Simulation summary

Zn₂SSe [P3m1], [0001] axis strained uniaxially by -0.75% by PBEsol -> avg. transverse strain εT 0.197 %
Cs4Au6S5 [P31m], -1% uniaxial strain along [11-20] by PBEsol -> avg. transverse strain εT 0.423 %
SiGe₁₁ [P3m1], [112̄0] axis strained uniaxially by -0.75% by PBE -> avg. transverse strain εT 0.125 %
AgAl [P6̄m2], [0001] axis strained uniaxially by +1.6% by PBE -> avg. transverse strain εT -0.449 %
NaLiCu2Se2 [P4mm], -3% uniaxial strain along [001] by PBEsol -> avg. transverse strain εT 0.790 %
Cs₂MgH₂F₂ [I4/mmm], [001] axis strained uniaxially by -1.5% by PBEsol -> avg. transverse strain εT 0.251 %
W3MoO12 [I4mm], -2.4% uniaxial strain along [110] by r2SCAN -> avg. transverse strain εT 0.905 %
hexagonal WO₃ [P6/mmm], [0001] axis strained uniaxially by +1.6% by PBEsol -> avg. transverse strain εT -0.103 %